Simulation summary

| formula | space group | method | bulk modulus B_0 [GPa] | experiment |
|---|---|---|---|---|
| PbHfO3 (lead hafnate) | Pnma | GGA-PBEsol | 172 | PbHfO3 (orthorhombic perovskite, Pbam): bulk modulus 142 GPa |
| NaHf3N4 | R-3m | GGA-PBEsol | 163 | - |
| CsTa7Mo2N10 | P-6m2 | r2SCAN+rVV10 | 295 | - |
| Zr2Bi2N | P-3m1 | r²SCAN | 39 | - |
| Ga23Ge2As23 | P3m1 | r²SCAN | 71 | - |
| CaFe2Si2 | I4/mmm | r²SCAN | 93 | - |
| Y3O2 | Immm | r²SCAN | 110 | - |
| Ni3Al3Si4 | Im-3m | r²SCAN | 149 | - |
| Bi4Ti9O18 | P-1 | r²SCAN | 45 | - |
| HfTi2Mo3C6 | P6322 | r²SCAN | 311 | - |
| CoNiSi2 | Pmn21 | r²SCAN | 193 | - |
| Zn2Sn3Sb2O13 | P-1 | r²SCAN | 152 | - |